Computed values

an unsupported 10-cation-layer slab model of the rutile (P42/mnm) TiO2 (001) surface ((2×2) surface cell of 84 Å², 4 HF adsorbed per side) was studied in LDA on r2SCAN+rVV10 geometries (remark: not checked against measurements; these methods wrongly put other TiO2 phases below rutile), where its ΔE vs. bulk rutile (P42/mnm) + free HF at 0 K equals -11.9 meV per cation.